Simulation summary

| formula | symmetry | system | method | remark | result |
|---|---|---|---|---|---|
| Sc2Pd8Zn2In3Ga | Immm | - | optB88-vdW | - | electronic density of states near the Fermi level (within about 0.4 eV) 0.397 states/eV per atom |
| (100)-oriented Cd$_{2}$SnGeAs$_{4}$ surface | I$\bar{4}$2m | 8.8 Å thin film | r2SCAN | - | average nearest-neighbor distance 2.549 Å; vertical distance between the film's topmost and bottommost nuclei 8.942 Å; shortest nearest-neighbor distance 2.482 Å |
| ZrSnPtS$_{6}$ | Cm | 2D sheet, 1 monolayer | optB88-vdW | - | calculated direct band gap 1.546 eV |
| (001)-oriented La$_{2}$AsSe surface | I4$_{1}$/amd | 9.1 Å thin film | PBEsol | - | surface formation energy 0.63 J m-2 |
| CaNiSi$_{3}$ | I4mm | - | PBEsol | - | c$_{33}$ 189.6 GPa; c$_{44}$ 70.10 GPa; ν$_{H}$ 0.271; speed of sound (longitudinal, polycrystalline) 6.874 km s⁻¹; transverse elastic wave velocity in the polycrystal 3.852 km s⁻¹; θ$_{D}$ from elastic constants 509.4 K |
| Mn4CrO8 | C2/m | neutral Mn interstitial, 26-atom cell | HSE06 | not the ground state | electronic density of states near the Fermi level (within about 0.4 eV) 0.095 states/eV per atom; spin polarization near the Fermi level 100 %; net μ$_{spin}$ per cell 43 μ_B; maximum local spin moment 4.299 μ_B |
| (110)-oriented Pd$_{4}$AuSn surface | C2/m | 10.7 Å thin film | r2SCAN+D3(BJ)+SOC | - | calculated bandgap 0.00 eV |
| ZrS2 | R-3m | sheet, 3 layers | r2SCAN+D3(BJ) | - | m$_{h}$* (harmonic average over directions) 0.298 m_e |
| MnNiN2 | I-42d | Al substituting for Ni, 1 in 8 | HSE06 | doubtful: the cells may differ in a second way, such as a distortion that only some of them made, so their differences needn't come from the stated change | energy of substitution -3.49 eV |
| GaAl4N2As3 | R3m | (11-20) surface, 5.5 Å film | HSE06 | doubtful: the cells may differ in a second way, such as a distortion that only some of them made, so their differences needn't come from the stated change | E$_{vac}$ − E$_{VBM}$ 5.57 eV |
| Mg$_{6}$MnGa$_{2}$ | - | thin film exposing the (10$\bar{1}$0) face, slab thickness of about 14 Å, indexed in the ordered cell, Ga atoms nearest the surface replaced with In | BEEF-vdW | - | electronic density of states near the Fermi level (within about 0.2 eV) 0.635 states/eV per atom; spin polarization near the Fermi level -34.78 %; maximum local spin moment 3.322 μ_B |
| Ga$_{13}$Pb$_{2}$As$_{12}$Sb$_{3}$ | Cm | far configuration | PBEsol | doubtful | net μ$_{spin}$ per cell 0.184 μ_B; maximum local spin moment 0.014 μ_B |
| LaScAgGa | F-43m | neutral Ag vacancy, 32-atom cell, from the pure elements | r2SCAN+SOC | - | E$_{form}$ 0.60 eV |
| CaMgCu | P4/nmm | (100) surface, 4.2 Å film | r2SCAN | - | vacuum work function 2.70 eV |
| Mg$_{4}$La$_{3}$ | I4/mmm | - | r2SCAN | - | calculated bandgap 0.00 eV |
| FeCoNi$_{4}$S$_{8}$ | I$\bar{4}$m2 | neutral missing sulfur atom (next to 1 Fe and 3 Ni), 28-site supercell, all Δμ = 0 relative to the elemental phases | r2SCAN+rVV10 | doubtful: the cells may be in different spin or electronic states, so their differences needn't come from the stated change | E$_{form}$ 1.18 eV |